Calculations on Pt8Zn3 (space group No. 12) with r²SCAN yield an average nearest-neighbor distance around Pt (CN = 12) of 2.764 Å.
Calculations on Co2Ni5Pt3Cu6 (space group No. 1) with PBEsol yield an average nearest-neighbor distance around Pt (CN = 12) of 2.566 Å.
Calculations on FePtAu4 (space group C2/m) with r²SCAN yield an average nearest-neighbor distance around Pt (CN = 12) of 2.829 Å and an average nearest-neighbor distance around Au (CN = 12) of 2.875 Å.
With r²SCAN, we obtain for AgPt3Cu2Al10 (space group Amm2) an average nearest-neighbor distance around Pt (CN = 12) of 2.764 Å.
Calculations on Co2Ni3Pt5Cu6 (space group No. 1) with PBEsol yield an average nearest-neighbor distance around Pt (CN = 12) of 2.620 Å.